Simulation summary

* ordered WS1.5Se0.5 in P3m1: r2SCAN (remark: doubtful: it includes the strain energy of another functional's geometry) formation energy from the elements -0.81 eV per atom